Calculated properties

With PBEsol, we obtain for a (010) slab of AuGaTe3 (P-1) (slab thickness = 19.2 Å) an electron affinity of 4.59 eV. Calculations on HfAu5Zn4 (P4/mmm) with PBEsol yield a lowest Γ-point phonon frequency excluding acoustic modes (imaginary reported as negative) of 35.68 cm^-1. Measurements on AlAs (F-43m) find an electron affinity of 3.5 eV (approximate value). With PBE0@PBE, we obtain for a (110) slab of zinc-blende AlAs (slab thickness = 8.0 Å) an electron affinity of 3.66 eV. With r2SCAN+D3(BJ), we obtain for V substituting for Nb in Rb2NbCl6 (Fm-3m) (1 in 4) (remark: doubtful: the run may have ended in a false, metastable or unconverged electronic or spin state) a density of electronic states g(E) within roughly 0.4 eV on either side of the Fermi level of 0.396 states/eV per atom, a spin polarization near EF of 95.12 % and a maximum spin magnetic moment on a single atom of 1.888 μB. With vdW-DF-C09, we obtain for a (100) slab of Sn3O4 (Pbam) (slab thickness = 7.3 Å) (remark: doubtful: it includes the strain energy of another functional's geometry) a specific surface energy of 0.47 J/m2. Measurements on ZnTiO3 (R-3) find a band gap of 3.06 eV. Calculations on LiNbO3-type ZnTiO3 with optPBE-vdW yield a theoretical bandgap of 2.86 eV. With LDA, we obtain for a mercury-on-zinc substitution in Au7Zn (Fm-3m) (1 out of 4) a density of electronic states g(E) within roughly 0.4 eV on either side of the Fermi level of 0.317 states/eV per atom. Calculations on a neutral In vacancy (site 3 of 6) in In6AlP2As5 (Cm) (42-atom cell, from the pure elements) with rMS-RPBEl (remark: doubtful: it includes the strain energy of another functional's geometry) yield a formation enthalpy of 3.22 eV.